Simulation summary

We ran LDA on In2Ga2BAs5 (I-4m2, #119) (remark: doubtful: it includes the strain energy of another functional's geometry) and found that its formation energy is -0.04 eV/atom.
We ran GGA-PBEsol on Ti3Ru (Immm, #71) and found that its formation energy is -0.40 eV/atom.